Compound; Symmetry; System; Method; Remark; Result
CsLuCdTe3; Cmcm; -; r2SCAN + SOC; -; intrinsic carrier concentration at 900 K 3.2e+15 cm⁻³
Sr(PF6)F; P-1; -; r2SCAN meta-GGA; without LO-TO splitting; top zone-centre optical mode 885 1/cm
CaMg2ZnF8; Cmmm; holes; r2SCAN + SOC; -; "Seebeck coefficient at 600 K and a carrier concentration of 1e+18 cm⁻³ 865 μV/K; Seebeck coefficient at 600 K and a carrier concentration of 1e+19 cm⁻³ 666 μV/K; Seebeck coefficient at 600 K and a carrier concentration of 1e+20 cm⁻³ 468 μV/K; Seebeck coefficient at 600 K and a carrier concentration of 1e+21 cm⁻³ 270 μV/K"
Ba3GdRu2O9; P6_3/mmc; -; r2SCAN meta-GGA; -; "root-mean-square displacement of barium along the c axis at 298 K 0.108 angstrom; rms displacement of Ba perpendicular to c at 298 K 0.090 angstrom; root-mean-square displacement of gadolinium along the c axis at 298 K 0.060 angstrom; rms displacement of Gd perpendicular to c at 298 K 0.065 angstrom; root-mean-square displacement of ruthenium along the c axis at 298 K 0.059 angstrom; rms displacement of Ru perpendicular to c at 298 K 0.060 angstrom"
AgZnGaSe3; Cm; positive charge carriers (holes); r2SCAN + SOC; The undoped crystal's own electrons and holes change the coefficient by 10 μV/K or more up to 10¹⁸ per cm³ at 600 K and up to 10¹⁹ at 900 K, and the second set's often at heavier doping and lower temperature too. Those values, of which some even have their sign reversed, hang on the gap, and on giving electrons and holes the same relaxation time. r2SCAN usually makes a gap too narrow. HSE06 gives these bands a gap of 1.14 eV; "maximum PF/τ at 300 K 13 ×10¹⁰ W/(m K² s); maximum PF/τ at 600 K 24 ×10¹⁰ W/(m K² s); maximum PF/τ at 900 K 33 ×10¹⁰ W/(m K² s)"
Cs3TaS4; Pnma; at 300 K; r2SCAN+rVV10; -; "a-axis lattice thermal conductivity of a single 100 nm grain 0.24 W m-1 K-1; lattice thermal conductivity κ_L of an individual 100 nm crystallite along the b axis 0.28 W m-1 K-1; κ_L ∥ c (within one 100 nm grain) 0.23 W m-1 K-1"
Nb2O5; P2_1/m; -; r2SCAN+rVV10; -; specific heat at constant volume at 298 K 0.486 J/g·K
CaSc2Pd3; P4/mmm; -; r2SCAN meta-GGA; -; "T_c (μ* = 0.10) 0.00 K; T_c (μ* = 0.16) 0.00 K"
Sr3Al2MoO9; P-3m1; -; r2SCAN meta-GGA; -; "highest phonon frequency ω_max 834 1/cm; phonon band center 364 1/cm; Θ_D from the first moment of the phonon DOS 698 K; widest phononic band gap 83 1/cm; zero-point energy correction 67.7 meV per atom; specific heat at constant volume at 298 K 0.510 J/g·K"
tetragonal BaTiO3; P4mm; -; r2SCAN meta-GGA; has imaginary modes; "frequency of the most unstable phonon mode -129 1/cm; highest phonon frequency ω_max 779 1/cm; zone-center wavenumber ν_LO of the highest longitudinal mode 739 1/cm"
NaCdVO4; Cmcm; -; r2SCAN meta-GGA; -; specific heat at constant volume at 298 K 0.544 J/g·K
CdGaSbS; R3m; electrons as charge carriers; HSE06 + SOC; -; "maximum PF/τ at 300 K 1.4 ×10¹⁰ W/(m K² s); maximum PF/τ at 600 K 4.1 ×10¹⁰ W/(m K² s); maximum PF/τ at 900 K 7.6 ×10¹⁰ W/(m K² s)"
CaIn2P2; P6_3/mmc; -; r2SCAN meta-GGA; -; "lattice dilation term of the bandgap temperature coefficient at 300 K -0.10 meV/K; implicit (lattice dilation) part of the zero-point bandgap correction -17 meV; implicit (lattice dilation) shift of E_g at 300 K from its static-lattice value -36 meV"
HoCoSi2; Cmcm; -; r2SCAN meta-GGA; -; "highest phonon frequency ω_max 445 1/cm; phonon band center 226 1/cm; Θ_D from the first moment of the phonon DOS 434 K; widest phononic band gap 0 1/cm; zero-point energy correction 42.1 meV per atom; specific heat at constant volume at 298 K 0.317 J/g·K"
Ba2ZrTiN4; P4mm; at 600 K; r2SCAN meta-GGA; -; "frequency below which phonons contribute 50% of κ_L in 100 nm grains 82 1/cm; frequency below which phonons contribute 90% of κ_L in 100 nm grains 459 1/cm"
Ba2GeAs2; P2_1/c; positive charge carriers (holes); HSE06 + SOC; -; maximum PF/τ at 300 K with a Seebeck coefficient of at least 100 μV/K in magnitude 4.6 ×10¹⁰ W/(m K² s)
LiAg3Ir2O6; C2/m; -; r2SCAN meta-GGA; -; net magnetic moment μ 0.17 μB/atom
YSiF7; P2_1; -; r2SCAN meta-GGA; -; "linear strain along a (%) per 1% increase in volume 0.06; percentage b-axis strain at 1% volumetric strain 0.68; percentage lattice strain Δc/c at 1% volume dilatation 0.30"
GePN3; P2_1; -; r2SCAN meta-GGA; -; "E above hull 24 meV per atom; atomization energy per atom 4.60 eV per atom; D_calc 4.05 g cm⁻³"
SrZnAsF; P4/nmm; electrons as charge carriers; r2SCAN + SOC; The undoped crystal's own electrons and holes change the coefficient by 10 μV/K or more up to 10¹⁸ per cm³ at 900 K, and the second set's often at heavier doping and lower temperature too. Those values hang on the gap, and on giving electrons and holes the same relaxation time. r2SCAN usually makes a gap too narrow. HSE06 gives these bands a gap of 1.42 eV; "Seebeck coefficient at 600 K and a carrier concentration of 1e+18 cm⁻³ -468 μV/K; Seebeck coefficient at 600 K and a carrier concentration of 1e+19 cm⁻³ -273 μV/K; Seebeck coefficient at 600 K and a carrier concentration of 1e+20 cm⁻³ -99 μV/K"
SrAuAl6; P4/mmm; -; PBEsol + SOC; -; "total e–ph coupling constant 0.25; share of the total EPC constant due to the three lowest-frequency phonon branches 23 %; T_c 0.00 K; superconducting critical temperature T_c (anisotropic calculation) 0.00 K; renormalized Sommerfeld coefficient γ_0(1 + λ_ep) 5.5 mJ/(K² mol of formula units); N(E_F) for both spins 0.23 per eV per atom"
Na2AgAs; Cmcm; electrons; r2SCAN + SOC; The undoped crystal's own electrons and holes change the coefficient by 10 μV/K or more up to 10¹⁸ per cm³ at 900 K, and the second set's often at heavier doping and lower temperature too. Those values hang on the gap, and on giving electrons and holes the same relaxation time. r2SCAN usually makes a gap too narrow. HSE06 gives these bands a gap of 1.22 eV; "Seebeck coefficient at 300 K and a carrier concentration of 1e+18 cm⁻³ -442 μV/K; Seebeck coefficient at 300 K and a carrier concentration of 1e+19 cm⁻³ -249 μV/K; Seebeck coefficient at 300 K and a carrier concentration of 1e+20 cm⁻³ -97 μV/K; Seebeck coefficient at 300 K and a carrier concentration of 1e+21 cm⁻³ -33 μV/K"
Ca4Bi6O13; Amm2; -; r2SCAN meta-GGA; signs depend on the cell's orientation; "r51 (ionic) -5.93 pm/V; r23 (ionic) -0.40 pm/V; r33 (ionic) -0.78 pm/V; r42 (ionic) 1.65 pm/V; r13 (ionic) -0.32 pm/V"
SnSiP3; Pnma; -; HSE06 + SOC; -; "intrinsic S at T = 300 K (DOS scattering model) -9 μV/K; intrinsic S at T = 600 K (DOS scattering model) -10 μV/K; intrinsic S at T = 900 K (DOS scattering model) -10 μV/K"